Simulation summary

the reaction Ru(Me-amd)2(CO)2* → Ru(CH3NC(CH3)NCH2)(Me-amd)(CO)2* + H* on Ru(0001) precovered with 5.0 O per nm², 1.59 nm² cell, Me-amd: N,N'-dimethylacetamidinate / rev-vdW-DF2 / ZPE(TS) − ZPE(reactant state) -0.12 eV